Calculated properties

formula & symmetry & case & method & remark & result \\
\hline
Sn2HgS3 & I4/mmm & (100) surface, 8.1 Å film & DFT (LDA) & - & theoretical bandgap 1.22 eV \\
hexagonal molybdenum monoarsenide (11-20) surface & P-6m2 & 5.0 Å film & hybrid DFT (HSE06) & doubtful: it includes the strain energy of another functional's geometry & E_surf 1.63 J/m^2 \\
orthorhombic SnIr2La5 & Fmmm & - & DFT (r2SCAN) & - & density of states N(E) averaged over approximately EF ± 0.4 eV 0.902 states/eV per atom \\
hexagonal Al5V & P6322 & - & PBEsol+DMFT & - & theoretical bandgap 0.00 eV \\